{"compound": "PuZrN2Te", "space_group": "P21/m", "method": "r2SCAN meta-GGA", "spin polarisation of the current [%]": 100}
{"compound": "Cu2ZrTe3", "space_group": "C2/m", "method": "HSE06 + spin-orbit coupling", "largest principal hole effective mass [m0]": 0.92, "DOS effective mass m*_DOS (holes) [m0]": 0.40, "N_v at 300 K [cm⁻³]": 6.2e+18}
{"compound": "Zr3Pd2PtIn3", "space_group": "P-62m", "method": "r2SCAN meta-GGA", "Zr-4d N(E_F) per eV per Zr atom": 0.61, "Pd-4d N(E_F) per eV per Pd atom": 0.16, "Pt-5d N(E_F) per eV per Pt atom": 0.098, "In-5s N(E_F) per eV per In atom": 0.013, "In-5p N(E_F) per eV per In atom": 0.12}
{"compound": "Sc2GaN", "space_group": "R-3m", "method": "r2SCAN meta-GGA", "product of resistivity and electron mean free path along the least favourable axis [×10⁻¹⁶ Ω m²]": 17.9}
{"compound": "Pd8BiTe2", "space_group": "C2/m", "method": "r2SCAN meta-GGA", "volume-specific absorption cross-section σ_abs/V of a small sphere in H₂O (400–700 nm) [μm²/μm³]": 18, "volume-specific absorption cross-section σ_abs/V of a small sphere in H₂O (700–1350 nm) [μm²/μm³]": 4.5}
{"compound": "BaCa2LaRu", "space_group": "P4/mmm", "method": "r2SCAN meta-GGA", "magnetic polarization J [T]": 0.067, "electron spin polarisation at ε_F [%]": -27}
{"compound": "Pd2InGa5", "space_group": "Immm", "method": "r2SCAN meta-GGA", "zz component of the Pd electric-field-gradient tensor in its principal axis system [×10²¹ V/m²]": -4.45, "quadrupole asymmetry parameter for palladium": 0.60, "absolute value of eQV_zz/h at the palladium nucleus [MHz]": 71.0, "highest nuclear quadrupole resonance frequency of palladium [MHz]": 20.1, "zz component of the In electric-field-gradient tensor in its principal axis system [×10²¹ V/m²]": 21.8, "quadrupole asymmetry parameter for indium": 0.24}
{"compound": "WOI2Br2", "space_group": "C2/m", "method": "HSE06 hybrid DFT", "calculated minimum direct energy gap [eV]": 0.42, "calculated E_gap with SO coupling [eV]": 0.14, "calculated lowest direct energy gap with spin–orbit effects [eV]": 0.17}
{"compound": "C14H14CdN4S2", "space_group": "P21/c", "method": "r2SCAN+rVV10", "minimum N–H interatomic distance [angstrom]": 1.02, "minimum C–H interatomic distance [angstrom]": 1.08, "minimum C–N interatomic distance [angstrom]": 1.17, "first-neighbor distance r(C–C) [angstrom]": 1.39, "minimum C–S interatomic distance [angstrom]": 1.64, "minimum Cd–N interatomic distance [angstrom]": 2.28}
{"compound": "ZrCoB4", "space_group": "Pbam", "method": "r2SCAN meta-GGA", "elastic stiffness C11 [GPa]": 574, "elastic stiffness C12 [GPa]": 139, "elastic stiffness C13 [GPa]": 122, "elastic stiffness C22 [GPa]": 586, "elastic stiffness C23 [GPa]": 117, "elastic stiffness C33 [GPa]": 469}
{"compound": "CaLaPt2In4", "space_group": "Amm2", "method": "r2SCAN meta-GGA", "imaginary part of the interband dielectric function at 0.5 eV": 55, "imaginary part of the interband dielectric function at 0.75 eV": 41, "imaginary part of the interband dielectric function at 1 eV": 27, "imaginary part of the interband dielectric function at 1.25 eV": 22, "imaginary part of the interband dielectric function at 1.5 eV": 22, "imaginary part of the interband dielectric function at 2 eV": 19}
{"compound": "Sr4AsNTe", "space_group": "Cmcm", "method": "r2SCAN+rVV10 shifted to the HSE06 gap", "calculated excess of the optical onset over the energy gap [eV]": 0.62, "energy at which direct absorption first reaches 10 per micrometre [eV]": 2.57, "optical absorption coefficient for vertical transitions at a wavelength of 589 nm [per μm]": 3.4, "ideal PCE at 0.5 μm absorber thickness (direct transitions only) [%]": 18.8}
{"compound": "LiBiB2O5", "space_group": "C2/c", "method": "r2SCAN shifted to the HSE06 gap + spin-orbit coupling", "n_b(589 nm)": 1.85, "refractive index along the c axis at 589 nm": 1.88, "refractive index n at 589 nm for polarisation normal to (100)": 1.99}
{"compound": "Ni2IrPt", "space_group": "P4/mmm", "method": "r2SCAN meta-GGA", "imaginary part of the interband dielectric function at 0.5 eV": 208, "imaginary part of the interband dielectric function at 0.75 eV": 147, "imaginary part of the interband dielectric function at 1 eV": 108, "imaginary part of the interband dielectric function at 1.25 eV": 69, "imaginary part of the interband dielectric function at 1.5 eV": 46, "imaginary part of the interband dielectric function at 2 eV": 28}
{"compound": "Cu2MnPaO6", "space_group": "P1", "method": "r2SCAN+U shifted to the HSE06 gap", "n(589 nm) at 46° from the a axis": 2.31, "589 nm refractive index along an indicatrix axis inclined at 7° to b": 2.50, "refractive index n for 589 nm light polarised at 38° to the c axis": 2.61}
{"compound": "TiMnB3", "space_group": "Cmcm", "method": "r2SCAN meta-GGA", "largest on-site spin moment (sphere-integrated) [μB]": 2.36}